Relaxed structures from a DFT study of AlH2(hfac) adsorbed on Al/Cu-terminated η2-CuAl(001) (axes b < c < a)

They can include metastable forms and reference structures, such as a clean host or a free molecule. Learned potentials proposed many of the starting structures, and made any amorphous part.

A slab (Al73C5Cu66F6H3O2), relaxed in rev-vdW-DF2 with the first 96 atoms held:
155
Lattice="12.7364 0 0 -3.9308 11.6078 0 0 0 30" pbc="T T F"
Al 2.988 1.012 6
Al 9.356 1.012 6
Cu 0.957 2.48 6.026
Cu 7.325 2.48 6.026
Al 1.677 4.881 6
Al 8.045 4.881 6
Cu -0.354 6.35 6.026
Cu 6.015 6.35 6.026
Al 0.367 8.75 6
Al 6.735 8.75 6
Cu -1.664 10.219 6.026
Cu 4.704 10.219 6.026
Al 0.236 0.08 6.053
Al 6.604 0.08 6.053
Al -1.074 3.949 6.053
Al 5.294 3.949 6.053
Al -2.385 7.819 6.053
Al 3.984 7.819 6.053
Cu 3.058 3.192 7.314
Cu 9.426 3.192 7.314
Cu 1.748 7.061 7.314
Cu 8.116 7.061 7.314
Cu 0.438 10.931 7.314
Cu 6.806 10.931 7.314
Cu 5.284 1.789 7.399
Cu 11.652 1.789 7.399
Cu 3.973 5.659 7.399
Cu 10.341 5.659 7.399
Cu 2.663 9.528 7.399
Cu 9.031 9.528 7.399
Al 0.909 2.464 8.638
Al 7.277 2.464 8.638
Al -0.401 6.334 8.638
Al 5.967 6.334 8.638
Al -1.711 10.203 8.638
Al 4.657 10.203 8.638
Al 3.487 1.181 8.86
Al 9.855 1.181 8.86
Al 2.177 5.05 8.86
Al 8.545 5.05 8.86
Al 0.866 8.919 8.86
Al 7.235 8.919 8.86
Al 4.754 3.767 9.083
Al 11.123 3.767 9.083
Al 3.444 7.636 9.083
Al 9.812 7.636 9.083
Al 2.134 11.505 9.083
Al 8.502 11.505 9.083
Cu 1.69 0.572 10.321
Cu 8.059 0.572 10.321
Cu 0.38 4.442 10.321
Cu 6.748 4.442 10.321
Cu -0.93 8.311 10.321
Cu 5.438 8.311 10.321
Cu 2.605 3.039 10.406
Cu 8.974 3.039 10.406
Cu 1.295 6.908 10.406
Cu 7.663 6.908 10.406
Cu -0.015 10.777 10.406
Cu 6.353 10.777 10.406
Al 3.986 1.35 11.72
Al 10.354 1.35 11.72
Al 0.37 2.282 11.668
Al 6.738 2.282 11.668
Cu 4.707 3.75 11.694
Cu 11.075 3.75 11.694
Al 2.676 5.219 11.72
Al 9.044 5.219 11.72
Al -0.941 6.151 11.668
Al 5.427 6.151 11.668
Cu 3.397 7.62 11.694
Cu 9.765 7.62 11.694
Al 1.366 9.088 11.72
Al 7.734 9.088 11.72
Al -2.251 10.02 11.668
Al 4.117 10.02 11.668
Cu 2.086 11.489 11.694
Cu 8.455 11.489 11.694
Cu 1.75 0.593 12.982
Cu 8.119 0.593 12.982
Cu 0.44 4.462 12.982
Cu 6.808 4.462 12.982
Cu -0.87 8.331 12.982
Cu 5.498 8.331 12.982
Cu 2.666 3.059 13.067
Cu 9.034 3.059 13.067
Cu 1.355 6.928 13.067
Cu 7.723 6.928 13.067
Cu 0.045 10.798 13.067
Cu 6.413 10.798 13.067
Al 4.659 3.734 14.305
Al 11.028 3.734 14.305
Al 3.349 7.604 14.305
Al 9.717 7.604 14.305
Al 2.039 11.473 14.305
Al 8.407 11.473 14.305
Al 0.848 2.441 14.547
Al -0.461 6.316 14.54
Al 5.926 6.302 14.548
Al -1.768 10.188 14.547
Al 7.22 2.42 14.555
Al 4.658 10.226 14.616
Al 8.513 5.015 14.738
Al 0.811 8.897 14.713
Al 7.221 8.909 14.7
Al 3.432 1.161 14.766
Al 9.783 1.19 14.796
Al 2.126 5.03 14.786
Cu 5.022 8.145 16.025
Cu 2.798 9.584 15.991
Cu 11.805 1.823 16.095
Cu 5.427 1.872 16.09
Cu 6.293 4.294 16.119
Cu 4.141 5.718 16.086
Cu 10.515 5.689 16.078
Cu 9.189 9.59 16.065
Cu 1.218 0.444 16.182
Cu 7.588 0.357 16.239
Cu -0.047 4.294 16.175
Cu -1.431 8.143 16.169
Al 9.008 7.349 17.118
Al 1.373 11.256 17.133
Al 10.357 3.459 17.155
Cu 8.402 4.954 17.223
Cu 7.064 8.844 17.174
Cu 0.667 8.898 17.177
Al 7.672 11.195 17.155
Cu 9.66 1.025 17.329
Cu 3.344 1.158 17.28
Al 7.677 2.582 17.326
Al 1.448 2.692 17.286
Cu 2.088 5.1 17.341
Al 0.075 6.509 17.292
Al 2.748 7.523 17.291
Al -1.307 10.371 17.315
Al 6.363 6.443 17.416
Al 4.153 3.561 17.493
Al 4.868 10.096 17.648
H 4.575 4.051 19.035
O 3.476 7.727 18.965
O 5.704 6.314 19.19
Al 3.868 5.818 19.261
C 4.209 8.904 19.39
F 2.14 10.085 19.746
C 6.084 7.361 20.029
C 5.438 8.535 20.116
F 8.347 6.612 20.204
C 3.314 9.703 20.331
H 3.349 5.53 20.726
F 3.947 10.842 20.726
H 5.843 9.275 20.808
C 7.243 6.997 20.919
F 2.965 9.026 21.453
F 6.928 5.948 21.717
F 7.621 8.026 21.706

A slab (Al73C5Cu66F6H3O2), relaxed in rev-vdW-DF2 with the first 96 atoms held:
155
Lattice="12.7364 0 0 -3.9308 11.6078 0 0 0 30" pbc="T T F"
Al 2.988 1.012 6
Al 9.356 1.012 6
Cu 0.957 2.48 6.026
Cu 7.325 2.48 6.026
Al 1.677 4.881 6
Al 8.045 4.881 6
Cu -0.354 6.35 6.026
Cu 6.015 6.35 6.026
Al 0.367 8.75 6
Al 6.735 8.75 6
Cu -1.664 10.219 6.026
Cu 4.704 10.219 6.026
Al 0.236 0.08 6.053
Al 6.604 0.08 6.053
Al -1.074 3.949 6.053
Al 5.294 3.949 6.053
Al -2.385 7.819 6.053
Al 3.984 7.819 6.053
Cu 3.058 3.192 7.314
Cu 9.426 3.192 7.314
Cu 1.748 7.061 7.314
Cu 8.116 7.061 7.314
Cu 0.438 10.931 7.314
Cu 6.806 10.931 7.314
Cu 5.284 1.789 7.399
Cu 11.652 1.789 7.399
Cu 3.973 5.659 7.399
Cu 10.341 5.659 7.399
Cu 2.663 9.528 7.399
Cu 9.031 9.528 7.399
Al 0.909 2.464 8.638
Al 7.277 2.464 8.638
Al -0.401 6.334 8.638
Al 5.967 6.334 8.638
Al -1.711 10.203 8.638
Al 4.657 10.203 8.638
Al 3.487 1.181 8.86
Al 9.855 1.181 8.86
Al 2.177 5.05 8.86
Al 8.545 5.05 8.86
Al 0.866 8.919 8.86
Al 7.235 8.919 8.86
Al 4.754 3.767 9.083
Al 11.123 3.767 9.083
Al 3.444 7.636 9.083
Al 9.812 7.636 9.083
Al 2.134 11.505 9.083
Al 8.502 11.505 9.083
Cu 1.69 0.572 10.321
Cu 8.059 0.572 10.321
Cu 0.38 4.442 10.321
Cu 6.748 4.442 10.321
Cu -0.93 8.311 10.321
Cu 5.438 8.311 10.321
Cu 2.605 3.039 10.406
Cu 8.974 3.039 10.406
Cu 1.295 6.908 10.406
Cu 7.663 6.908 10.406
Cu -0.015 10.777 10.406
Cu 6.353 10.777 10.406
Al 3.986 1.35 11.72
Al 10.354 1.35 11.72
Al 0.37 2.282 11.668
Al 6.738 2.282 11.668
Cu 4.707 3.75 11.694
Cu 11.075 3.75 11.694
Al 2.676 5.219 11.72
Al 9.044 5.219 11.72
Al -0.941 6.151 11.668
Al 5.427 6.151 11.668
Cu 3.397 7.62 11.694
Cu 9.765 7.62 11.694
Al 1.366 9.088 11.72
Al 7.734 9.088 11.72
Al -2.251 10.02 11.668
Al 4.117 10.02 11.668
Cu 2.086 11.489 11.694
Cu 8.455 11.489 11.694
Cu 1.75 0.593 12.982
Cu 8.119 0.593 12.982
Cu 0.44 4.462 12.982
Cu 6.808 4.462 12.982
Cu -0.87 8.331 12.982
Cu 5.498 8.331 12.982
Cu 2.666 3.059 13.067
Cu 9.034 3.059 13.067
Cu 1.355 6.928 13.067
Cu 7.723 6.928 13.067
Cu 0.045 10.798 13.067
Cu 6.413 10.798 13.067
Al 4.659 3.734 14.305
Al 11.028 3.734 14.305
Al 3.349 7.604 14.305
Al 9.717 7.604 14.305
Al 2.039 11.473 14.305
Al 8.407 11.473 14.305
Al 0.838 2.448 14.538
Al 7.232 2.417 14.548
Al -0.471 6.307 14.522
Al 5.9 6.296 14.544
Al -1.771 10.193 14.539
Al 4.668 10.23 14.617
Al 8.511 5.024 14.735
Al 0.808 8.892 14.713
Al 7.223 8.9 14.699
Al 3.431 1.163 14.763
Al 9.784 1.189 14.799
Al 2.116 5.028 14.844
Cu 5.025 8.149 16.027
Cu 2.796 9.604 15.977
Cu 11.806 1.818 16.097
Cu 5.446 1.853 16.07
Cu 6.317 4.288 16.099
Cu 10.513 5.692 16.074
Cu -1.434 8.164 16.132
Cu 9.186 9.596 16.063
Cu 1.222 0.44 16.161
Cu 7.593 0.355 16.245
Cu -0.063 4.292 16.193
Cu 4.134 5.718 16.173
Al 9.032 7.361 17.125
Al 1.37 11.257 17.133
Al 10.366 3.455 17.161
Cu 8.419 4.951 17.221
Al 2.705 7.578 17.242
Cu 0.647 8.915 17.177
Cu 7.069 8.852 17.176
Al 7.678 11.197 17.162
Cu 9.661 1.018 17.337
Cu 3.345 1.15 17.281
Al 7.688 2.582 17.324
Al 1.437 2.669 17.256
Al 0.032 6.537 17.254
Al -1.319 10.375 17.312
Al 4.184 3.497 17.416
Al 6.426 6.454 17.381
Cu 2.024 5.096 17.453
Al 4.862 10.084 17.654
Al 3.995 5.807 18.84
O 3.491 7.661 18.946
H 4.533 4.102 19.01
H 2.412 5.273 19.182
O 5.756 6.288 19.199
C 4.203 8.852 19.387
F 2.099 9.968 19.759
C 6.092 7.338 20.052
C 5.426 8.501 20.128
F 8.364 6.626 20.248
C 3.28 9.607 20.337
H 5.811 9.249 20.823
F 3.879 10.751 20.766
C 7.251 6.995 20.948
F 2.945 8.89 21.444
F 6.942 5.941 21.748
F 7.602 8.03 21.741

A slab (Al73C5Cu66F6H3O2), relaxed in rev-vdW-DF2 with the first 96 atoms held:
155
Lattice="12.7364 0 0 -3.9308 11.6078 0 0 0 30" pbc="T T F"
Al 2.988 1.012 6
Al 9.356 1.012 6
Cu 0.957 2.48 6.026
Cu 7.325 2.48 6.026
Al 1.677 4.881 6
Al 8.045 4.881 6
Cu -0.354 6.35 6.026
Cu 6.015 6.35 6.026
Al 0.367 8.75 6
Al 6.735 8.75 6
Cu -1.664 10.219 6.026
Cu 4.704 10.219 6.026
Al 0.236 0.08 6.053
Al 6.604 0.08 6.053
Al -1.074 3.949 6.053
Al 5.294 3.949 6.053
Al -2.385 7.819 6.053
Al 3.984 7.819 6.053
Cu 3.058 3.192 7.314
Cu 9.426 3.192 7.314
Cu 1.748 7.061 7.314
Cu 8.116 7.061 7.314
Cu 0.438 10.931 7.314
Cu 6.806 10.931 7.314
Cu 5.284 1.789 7.399
Cu 11.652 1.789 7.399
Cu 3.973 5.659 7.399
Cu 10.341 5.659 7.399
Cu 2.663 9.528 7.399
Cu 9.031 9.528 7.399
Al 0.909 2.464 8.638
Al 7.277 2.464 8.638
Al -0.401 6.334 8.638
Al 5.967 6.334 8.638
Al -1.711 10.203 8.638
Al 4.657 10.203 8.638
Al 3.487 1.181 8.86
Al 9.855 1.181 8.86
Al 2.177 5.05 8.86
Al 8.545 5.05 8.86
Al 0.866 8.919 8.86
Al 7.235 8.919 8.86
Al 4.754 3.767 9.083
Al 11.123 3.767 9.083
Al 3.444 7.636 9.083
Al 9.812 7.636 9.083
Al 2.134 11.505 9.083
Al 8.502 11.505 9.083
Cu 1.69 0.572 10.321
Cu 8.059 0.572 10.321
Cu 0.38 4.442 10.321
Cu 6.748 4.442 10.321
Cu -0.93 8.311 10.321
Cu 5.438 8.311 10.321
Cu 2.605 3.039 10.406
Cu 8.974 3.039 10.406
Cu 1.295 6.908 10.406
Cu 7.663 6.908 10.406
Cu -0.015 10.777 10.406
Cu 6.353 10.777 10.406
Al 3.986 1.35 11.72
Al 10.354 1.35 11.72
Al 0.37 2.282 11.668
Al 6.738 2.282 11.668
Cu 4.707 3.75 11.694
Cu 11.075 3.75 11.694
Al 2.676 5.219 11.72
Al 9.044 5.219 11.72
Al -0.941 6.151 11.668
Al 5.427 6.151 11.668
Cu 3.397 7.62 11.694
Cu 9.765 7.62 11.694
Al 1.366 9.088 11.72
Al 7.734 9.088 11.72
Al -2.251 10.02 11.668
Al 4.117 10.02 11.668
Cu 2.086 11.489 11.694
Cu 8.455 11.489 11.694
Cu 1.75 0.593 12.982
Cu 8.119 0.593 12.982
Cu 0.44 4.462 12.982
Cu 6.808 4.462 12.982
Cu -0.87 8.331 12.982
Cu 5.498 8.331 12.982
Cu 2.666 3.059 13.067
Cu 9.034 3.059 13.067
Cu 1.355 6.928 13.067
Cu 7.723 6.928 13.067
Cu 0.045 10.798 13.067
Cu 6.413 10.798 13.067
Al 4.659 3.734 14.305
Al 11.028 3.734 14.305
Al 3.349 7.604 14.305
Al 9.717 7.604 14.305
Al 2.039 11.473 14.305
Al 8.407 11.473 14.305
Al 0.848 2.419 14.549
Al 7.224 2.44 14.542
Al 5.912 6.315 14.544
Al 4.599 10.189 14.548
Al -0.445 6.343 14.57
Al -1.77 10.169 14.55
Al 8.5 5.027 14.717
Al 3.436 1.144 14.756
Al 9.811 1.169 14.777
Al 2.131 5.032 14.783
Al 0.783 8.911 14.795
Al 7.171 8.899 14.77
Cu 10.491 5.688 16.03
Cu 5.45 1.804 16.061
Cu 11.797 1.918 16.144
Cu -0.027 4.285 16.083
Cu 4.129 5.713 16.052
Cu 2.803 9.582 16.068
Cu 9.177 9.588 16.076
Cu 1.214 0.421 16.163
Cu 7.6 0.419 16.175
Cu 6.255 4.265 16.157
Cu -1.417 8.108 16.218
Cu 4.964 8.171 16.167
Al 3.968 3.454 17.08
Al 2.624 7.369 17.083
Al 9.031 7.369 17.119
Cu 8.349 5.016 17.173
Al 1.346 11.2 17.15
Al 7.752 11.281 17.166
Cu 3.324 1.099 17.257
Cu 9.716 1.187 17.291
Al 7.766 2.642 17.276
Cu 2.058 4.997 17.328
Al 6.362 6.481 17.311
Cu 0.664 8.766 17.327
Cu 7.07 8.883 17.286
Al -1.307 10.323 17.324
Al 5.094 10.38 17.322
Al 1.264 2.549 17.456
Al 10.462 3.667 17.489
Al -0.191 6.312 17.55
H 2.412 5.209 18.931
O -0.443 5.279 19.212
O 0.879 2.811 19.339
C 11.122 4.417 19.413
F 0.169 0.039 19.732
F 9.948 6.486 19.742
Al 1.144 4.589 19.835
C -0.263 2.365 20.001
C 11.367 3.124 20.082
C 10.154 5.238 20.253
F 8.945 4.631 20.362
H 10.518 2.715 20.634
C -0.107 1.03 20.658
F 11.515 0.653 21.313
H 1.389 4.719 21.385
F 0.929 1.01 21.528
F 10.61 5.436 21.522

A slab (Al73C5Cu66F6H3O2), relaxed in rev-vdW-DF2 with the first 96 atoms held:
155
Lattice="12.7364 0 0 -3.9308 11.6078 0 0 0 30" pbc="T T F"
Al 2.988 1.012 6
Al 9.356 1.012 6
Cu 0.957 2.48 6.026
Cu 7.325 2.48 6.026
Al 1.677 4.881 6
Al 8.045 4.881 6
Cu -0.354 6.35 6.026
Cu 6.015 6.35 6.026
Al 0.367 8.75 6
Al 6.735 8.75 6
Cu -1.664 10.219 6.026
Cu 4.704 10.219 6.026
Al 0.236 0.08 6.053
Al 6.604 0.08 6.053
Al -1.074 3.949 6.053
Al 5.294 3.949 6.053
Al -2.385 7.819 6.053
Al 3.984 7.819 6.053
Cu 3.058 3.192 7.314
Cu 9.426 3.192 7.314
Cu 1.748 7.061 7.314
Cu 8.116 7.061 7.314
Cu 0.438 10.931 7.314
Cu 6.806 10.931 7.314
Cu 5.284 1.789 7.399
Cu 11.652 1.789 7.399
Cu 3.973 5.659 7.399
Cu 10.341 5.659 7.399
Cu 2.663 9.528 7.399
Cu 9.031 9.528 7.399
Al 0.909 2.464 8.638
Al 7.277 2.464 8.638
Al -0.401 6.334 8.638
Al 5.967 6.334 8.638
Al -1.711 10.203 8.638
Al 4.657 10.203 8.638
Al 3.487 1.181 8.86
Al 9.855 1.181 8.86
Al 2.177 5.05 8.86
Al 8.545 5.05 8.86
Al 0.866 8.919 8.86
Al 7.235 8.919 8.86
Al 4.754 3.767 9.083
Al 11.123 3.767 9.083
Al 3.444 7.636 9.083
Al 9.812 7.636 9.083
Al 2.134 11.505 9.083
Al 8.502 11.505 9.083
Cu 1.69 0.572 10.321
Cu 8.059 0.572 10.321
Cu 0.38 4.442 10.321
Cu 6.748 4.442 10.321
Cu -0.93 8.311 10.321
Cu 5.438 8.311 10.321
Cu 2.605 3.039 10.406
Cu 8.974 3.039 10.406
Cu 1.295 6.908 10.406
Cu 7.663 6.908 10.406
Cu -0.015 10.777 10.406
Cu 6.353 10.777 10.406
Al 3.986 1.35 11.72
Al 10.354 1.35 11.72
Al 0.37 2.282 11.668
Al 6.738 2.282 11.668
Cu 4.707 3.75 11.694
Cu 11.075 3.75 11.694
Al 2.676 5.219 11.72
Al 9.044 5.219 11.72
Al -0.941 6.151 11.668
Al 5.427 6.151 11.668
Cu 3.397 7.62 11.694
Cu 9.765 7.62 11.694
Al 1.366 9.088 11.72
Al 7.734 9.088 11.72
Al -2.251 10.02 11.668
Al 4.117 10.02 11.668
Cu 2.086 11.489 11.694
Cu 8.455 11.489 11.694
Cu 1.75 0.593 12.982
Cu 8.119 0.593 12.982
Cu 0.44 4.462 12.982
Cu 6.808 4.462 12.982
Cu -0.87 8.331 12.982
Cu 5.498 8.331 12.982
Cu 2.666 3.059 13.067
Cu 9.034 3.059 13.067
Cu 1.355 6.928 13.067
Cu 7.723 6.928 13.067
Cu 0.045 10.798 13.067
Cu 6.413 10.798 13.067
Al 4.659 3.734 14.305
Al 11.028 3.734 14.305
Al 3.349 7.604 14.305
Al 9.717 7.604 14.305
Al 2.039 11.473 14.305
Al 8.407 11.473 14.305
Al 0.856 2.44 14.542
Al 7.216 2.419 14.55
Al -0.457 6.315 14.545
Al -1.769 10.189 14.548
Al 5.923 6.343 14.57
Al 4.598 10.169 14.55
Al 2.132 5.027 14.717
Al 9.803 1.144 14.756
Al 3.442 1.169 14.777
Al 8.498 5.032 14.783
Al 0.802 8.899 14.77
Al 7.152 8.911 14.795
Cu 4.122 5.689 16.029
Cu 11.818 1.804 16.061
Cu 5.428 1.918 16.143
Cu 6.341 4.286 16.084
Cu 10.497 5.713 16.053
Cu 2.809 9.588 16.076
Cu 9.171 9.582 16.068
Cu 1.231 0.419 16.175
Cu 7.582 0.421 16.163
Cu -0.114 4.265 16.157
Cu 4.951 8.108 16.217
Cu -1.405 8.171 16.167
Al 10.335 3.454 17.08
Al 2.662 7.369 17.119
Al 8.992 7.368 17.083
Cu 1.979 5.016 17.172
Al 7.714 11.2 17.15
Al 1.383 11.281 17.166
Cu 9.691 1.1 17.258
Cu 3.347 1.187 17.291
Al 1.397 2.643 17.276
Cu 8.425 4.997 17.329
Al -0.007 6.481 17.311
Cu 7.032 8.767 17.327
Cu 0.701 8.883 17.286
Al 5.061 10.323 17.324
Al -1.274 10.381 17.322
Al 7.63 2.549 17.456
Al 4.092 3.667 17.488
Al 6.177 6.313 17.55
H 8.777 5.208 18.933
O 5.923 5.281 19.213
O 7.241 2.81 19.339
C 4.75 4.42 19.412
F 6.52 0.038 19.721
F 3.58 6.491 19.741
Al 7.509 4.588 19.835
C 6.097 2.365 19.998
C 4.991 3.127 20.08
C 3.781 5.241 20.251
F 2.571 4.637 20.355
H 4.141 2.719 20.63
C 6.247 1.028 20.651
F 5.131 0.651 21.303
H 7.752 4.715 21.386
F 7.282 0.999 21.52
F 4.234 5.436 21.521
